Calculated properties

| Compound | Symmetry | Functional | Formation energy [eV atom⁻¹] |
|---|---|---|---|
| Cd$_{3}$ZnO$_{4}$ | Pmn2$_{1}$ | r²SCAN+rVV10 | -1.31 |
| Cs$_{2}$La$_{2}$S$_{3}$ | P-3m1 | r²SCAN+rVV10 | -1.93 |
| Cs$_{16}$Li$_{16}$Co$_{7}$BO$_{32}$ | P1 | HSE06 | -1.53 |
| Ti$_{4}$VO$_{8}$ | P1 | r²SCAN+U | -2.95 |
| KNaCaO$_{2}$ | P-3m1 | r²SCAN+rVV10 | -1.97 |
| LiZn$_{2}$Al$_{2}$AsS$_{4}$ | C2 | r2SCAN | -1.10 |
| Li$_{4}$CdGe$_{2}$Te$_{3}$S$_{4}$ | C2 | r²SCAN+rVV10 | -0.83 |
| Li$_{2}$Al$_{2}$GeTe$_{6}$ | I-42d | r²SCAN+rVV10 | -0.57 |
| CaMg$_{2}$Zn$_{12}$GeF$_{32}$ | C2 | r²SCAN+rVV10 | -2.83 |
| Sc$_{3}$ZrTiN$_{5}$ | I4mm | PBEsol | -2.02 |
| NbReSi$_{2}$ | Pbam | r2SCAN | -0.43 |
| PbNd6Ge2S14 | P3 | r2SCAN | -1.72 |
| TiSe$_{2}$S | P2$_{1}$/m | r2SCAN | -1.01 |
| tantalum tetratelluride | P4/ncc | r2SCAN | -0.29 |
| V5B6 | Cmmm | r2SCAN | -0.89 |
| Cd$_{3}$Zn$_{7}$Al$_{4}$Se$_{15}$ | P1 | r2SCAN | -0.86 |
| LaW$_{2}$O$_{7}$ | I4/mmm | r2SCAN | -2.66 |
| Pb$_{7}$PtAl$_{16}$Se$_{16}$S$_{16}$ | C2 | HSEsol | -0.97 |
| BiScO$_{4}$ | P4/m | r2SCAN | -2.04 |
| Zr6GeBiN2 | Pmmn | PBEsol | -1.18 |
| Ge26Te3Se | Pm | r²SCAN+rVV10 | 0.01 |
| YCu$_{2}$ScTe$_{2}$Se$_{2}$ | P3m1 | HSE06 | -1.25 |
| MoTe | P6$_{3}$/m | r2SCAN | -0.28 |
| Au$_{6}$Sn$_{5}$ | C2/c | r2SCAN | -0.06 |